Simulation summary

| crystal | space group | case | functional | remark | result |
|---|---|---|---|---|---|
| monoclinic Hf₄Ir₃Au | Pm | - | r²SCAN+rVV10 | doubtful: it includes the strain energy of another functional's geometry | heat of formation -0.90 eV per atom |
| orthorhombic Co₄Al₃Ni | Immm | - | SevenNet-l3i5 (machine-learned potential) | - | atomic volume 11.7 Å³ per atom |
| hexagonal WSe₂ | P-6m2 | - | r2SCAN | - | electron band mass 0.54 m0 |
| monoclinic HfZr₃Si₂Ge₂ | Pm | same cell size and shape as HfTi₃Si₂Ge₂ | r2SCAN | - | calculated band gap 0.00 eV |
| orthorhombic La₃TaS₇ | Cmcm | - | SevenNet-l3i5 (machine-learned potential) | - | bulk modulus B 48 GPa |
| orthorhombic MnFeCo₂₀Pd₂ | Amm2 | - | PBEsol | doubtful: the cells may be in different spin or electronic states, so their differences needn't come from the stated change | heat of formation 0.07 eV per atom |
| rhombohedral Zr₃Si₄C₇ | R3m | - | SevenNet-0 (machine-learned potential) | - | arithmetic mean of the Voigt and Reuss shear moduli 59.03 GPa; modulus of elasticity (Hill average) 160.2 GPa; C11 299.5 GPa; C12 134.7 GPa; C13 118.8 GPa; C33 343.8 GPa |
| orthorhombic MnAg₆Pt₂ | Immm | FM spin arrangement | vdW-DF2 | - | net magnetization 0.49 Bohr magnetons per atom |
| Mg4Pt2PdAg | R-3m | - | r²SCAN+rVV10+SOC | - | atomic volume 15.8 Å³ per atom |
| triclinic Ag₂CuPO₄ | P1 | -1.6% axial strain in the [001] direction | r2SCAN | - | electron band mass 0.94 m0 |
| Mo3VS8 | P-6m2 | - | PBEsol | - | DOS within ~0.4 eV of EF 0.182 states/eV per atom; degree of spin polarisation around EF -11.89 %; largest local magnetic moment (spin contribution) 0.561 Bohr magnetons |
| orthorhombic NiCuAg | Imma | at 4.5 GPa | PBEsol | - | DOS within ~0.2 eV of EF 0.708 states/eV per atom |
| trigonal SnWMoS₆ | P3m1 | - | SOGGA | doubtful: it includes the strain energy of another functional's geometry | heat of formation -0.48 eV per atom |
| hexagonal HfMo₂CrN₄ | P-6m2 | ordered, space group P-6m2, 14% unlike pairs | SevenNet-0 (machine-learned potential) | - | heat of formation -0.67 eV per atom |
| cubic CrMn₃ | Pm-3m | - | MEAM (force field) | - | arithmetic mean of the Voigt and Reuss shear moduli 40.53 GPa; modulus of elasticity (Hill average) 111.3 GPa; C11 180.2 GPa; C12 130.2 GPa; C44 56.01 GPa; Poisson's ratio (Hill) 0.374 |
| hexagonal Zr₃Ir₂RhGa₃ | P-62m | - | PBEsol | - | atomic volume 16.7 Å³ per atom |